{"formula": "Mg-Ni-Al compound Mg2Ni3Al", "sg": "R-3m", "xc": "r2SCAN", "bulk modulus [GPa]": 123}
{"formula": "Ti-Mo-Cu compound Ti4Mo3Cu", "sg": "Pmmm", "xc": "r2SCAN", "bulk modulus [GPa]": 168}
{"formula": "lithium holmium oxide LiHoO2", "sg": "P2_1/c", "xc": "r2SCAN", "bulk modulus [GPa]": 117}
{"formula": "Mg-V-Pt compound MgV2Pt9", "sg": "P4/mmm", "xc": "r2SCAN", "bulk modulus [GPa]": 238}
{"formula": "niobium iron silicide Nb4Fe4Si7", "sg": "I4/mmm", "xc": "r2SCAN", "bulk modulus [GPa]": 193}
{"formula": "Mn-Au-Zn compound MnAuZn6", "sg": "P4/mmm", "xc": "r2SCAN", "bulk modulus [GPa]": 106}
{"formula": "calcium ruthenium nitride Ca6RuN5", "sg": "Cmcm", "xc": "r2SCAN", "bulk modulus [GPa]": 82}
{"formula": "calcium manganese rhodium arsenide Ca2MnRh4As3", "sg": "P-4m2", "xc": "r2SCAN", "bulk modulus [GPa]": 129}